Computed values

Task: estimate the r²SCAN+rVV10 result for the band of the wag of AsH2 bonded to Si (one mode per cell) at the reacting site after the step AsH3(g) → AsH2* + H* (at two bonded surface atoms (bare Si and bare Si)) on otherwise H-covered Si(110) (1.3 nm² cell) (remark: the product may have lower forms).
Answer: portion of the band attributable to the stated motion 78 %

Task: estimate the r²SCAN+rVV10 result for the band of the umbrella of CH3 bonded to Si (2 modes per cell) at the reacting site after the step O-H* + SiMe3(NMe2) → O-SiMe2(NMe2)* + CH4 on amorphous SiO2 with 4.1 OH per nm² (1.5 nm² cell) (remark: one small patch, and a learned potential made the glass; noisy force constants; the product may have lower forms).
Answer: portion of the band attributable to the stated motion 79 %